formula  symmetry  case  method  remark  result
ZnTa2SO5  P1  middle pair  HSE06 hybrid DFT  doubtful: the reference from which the result counts may be unsound  interaction energy of the pair (negative for attraction) 0.064 eV
Y5Zr3N8  R-3m  neutral N vacancy (next to 3 Y and 3 Zr), 32-atom cell  DFT-LDA  -  density of states within about 0.4 eV of the Fermi level 0.240 states/eV per atom